Computed values

PtPd4CoSi3 (space group Pm, No. 6)
functional: DFT (PBEsol)
net magnetic moment: 0.1 μB/atom

Ba3ScCoO6 (space group R-3c, No. 167)
functional: PBE+U
net magnetic moment: 0.0 μB/atom

B20 MnSi
functional: DFT (PBEsol)
net magnetic moment: 0.5 μB/atom
experiment: saturation moment per atom 0.2 μB (B20, spontaneous moment per Mn; helimagnetic in zero field)

Ruddlesden–Popper Sr4V3O10, -0.5% biaxial strain in the (001) plane
functional: DFT (PBE)
net magnetic moment: 0.0 μB/atom

Sn2FeTaO6 (space group Fm-3m, No. 225)
functional: WC
remark: not the ground state
net magnetic moment: 0.5 μB/atom

Cr2Nb4C3 (space group P-3m1, No. 164), on the lattice of Ta2Nb4C3
functional: DFT (PBE)
net magnetic moment: 0.0 μB/atom

CdMnTi2O6 (space group R3, No. 146), +0.75% biaxial strain in the (0001) plane
functional: DFT (PBE)
net magnetic moment: 0.5 μB/atom

AgCrS2 (space group R3m)
functional: r2SCAN+rVV10
net magnetic moment: 0.8 μB/atom

Ag2NiP2O7 (space group C2/c)
functional: PBE+U
net magnetic moment: 0.2 μB/atom

Fe3Co3Pb2C2 (space group Pmmm, No. 47), +1.5% biaxial strain in the (100) plane
functional: DFT (PBEsol)
net magnetic moment: 0.6 μB/atom

K6Mn2O5 (space group P42/mnm)
functional: PBE+U
net magnetic moment: 0.0 μB/atom

CuNiMn4O8 (space group F-43m, No. 216)
functional: DFT (PBEsol)
net magnetic moment: 0.7 μB/atom

Ru4N3 (space group I4/mmm), on the lattice of Nb4N3
functional: DFT (PBE)
net magnetic moment: 0.1 μB/atom

IrSnO4 (space group Cmmm), +3% biaxial strain in the (100) plane
functional: DFT (PBE)
net magnetic moment: 0.1 μB/atom

CeLaZn4 (space group Imm2, No. 44), +0.75% biaxial strain in the (001) plane
functional: DFT (PBEsol)
net magnetic moment: 0.1 μB/atom

VPF (space group Cmmm, No. 65)
functional: DFT (PBEsol)
remark: not the ground state
net magnetic moment: 0.4 μB/atom